DFT results

amorphous Si3N4 with 4.3×10¹⁴ cm⁻² NH2 and 4.3×10¹⁴ cm⁻² NH, reaction N-H* + HfI4 → N-HfI3* + HI at a full inhibitor layer of acetic acid (bound by AcOH + NH2* → C2H3O2* + NH3; 4.3 per nm²), less one molecule per cell,, 1.16 nm² cell, gas at 10 Pa / transition-state theory on optB88-vdW//r2SCAN+rVV10 (remark: not checked against measurements; its edge-sharing tetrahedra may be unusually reactive; one patch of a glass that a learned potential made; the slab has a lower form; with estimated vibrations) / log10 of the net rate per site in s⁻¹, ignoring competing reactions (150 °C) -6.0 / log10 of the net rate per site in s⁻¹, ignoring competing reactions (250 °C) -2.3 / log10 of the net rate per site in s⁻¹, ignoring competing reactions (350 °C) -0.3
YNiSn (Pnma), r2SCAN structure, axes b < a < c / DFT (PBEsol) / product ρλ of resistivity and mean free path (constant mean free path, along a) 21.1 ×10⁻¹⁶ Ω m² / product ρλ of resistivity and mean free path (constant mean free path, along b) 12.1 ×10⁻¹⁶ Ω m² / product ρλ of resistivity and mean free path (constant mean free path, along c) 24.9 ×10⁻¹⁶ Ω m² / product ρλ of resistivity and mean free path (constant mean free path, from the conductivity's mean over directions) 17.6 ×10⁻¹⁶ Ω m²
nitrided SiO2 on Si0.75Ge0.25(110) strained to Si, Si atom (bonded to 2 O at 1.60 to 1.61 Å and 2 N at 1.69 to 1.73 Å; 0.8 Å into the amorphous SiO2 from the interface) in a stack / PBEsol ΔSCF on HSE06 geometries (remark: atoms' shifts narrowly missed their lab check; one small model of the interface; the frozen core made Si's shifts 12% too large in test molecules; includes this model's interface dipole) / core-level Si 2p binding-energy shift (relative to the mean line inside the Si0.75Ge0.25) 2.23 eV / initial-state part of the Si 2p shift (relative to the mean line inside the Si0.75Ge0.25) 0.67 eV / final-state (screening) part of the Si 2p shift (relative to the mean line inside the Si0.75Ge0.25) 1.56 eV
reaction Ru(cymene)(chd)(g) + 21 CH3OH(g) → Ru(s) + 21 HCHO(g) + 16 CH4(g), chd: 1,3-cyclohexadiene, cymene: p-cymene / CCSD(T) with measured sublimation enthalpies / reaction enthalpy at 298 K 6.35 eV
single Y atom on freestanding pristine monolayer InSe, at the transition state for passing through / r2SCAN+rVV10 / distance from the sheet's mid-plane 0.00 Å / Bader charge of Y 1.80 e / Hirshfeld moment of Y 0.05 μB / net spin moment 1 μB / shortest Y-Se distance 2.91 Å / shortest Y-In distance 3.07 Å
an isolated pair of neutral Sc and Nb atoms, lowest electronic state found, relative to the separate atoms / scalar-relativistic ωB97M-V (remark: not checked against measurements) / interaction energy (0.6 Å apart) 861.4 eV / interaction energy (0.7 Å apart) 517.5 eV / interaction energy (0.8 Å apart) 309.3 eV / interaction energy (0.9 Å apart) 186.8 eV / interaction energy (1 Å apart) 117.5 eV / interaction energy (1.1 Å apart) 73.92 eV
bare Ru(0001) versus amorphous SiO2 with 4.1 OH per nm², initial uptake of tricarbonyl(2,3-dimethylbutadiene)ruthenium after the inhibitor trimethoxy(propyl)silane (100 Pa; a full layer wherever it stays), precursor at 10 Pa / transition-state theory on optB88-vdW//r2SCAN+rVV10 (no better than guessing on published processes) (remark: r2SCAN+rVV10 missed its lab check on sticking probabilities; first steps on ideal surfaces, not a film's selectivity; one patch of a glass that a learned potential made; the slab has a lower form; this approach missed its lab check on selectivity; uptake on Ru(0001) may be too high) / log10 of the uptake rate on Ru(0001) over that on SiO2 (250 °C) 3.8 / log10 of the uptake rate on Ru(0001) over that on SiO2 (350 °C) 3.3
MoSi2(112) surface reaction NH2* → NH* + H* (tetragonal structure, Si-terminated slab, 16.9 at./nm² of preadsorbed Si), 1.24 nm² cell / r2SCAN+rVV10//rev-vdW-DF2 (remark: the same calculation in rev-vdW-DF2 missed its lab check on clean surfaces' barriers; the layer has a lower arrangement that the search missed; the surface itself rearranges; the layer rearranges into a lower form than its reference) / energy of the transition state less that on the clean surface, both relative to the gas -0.54 eV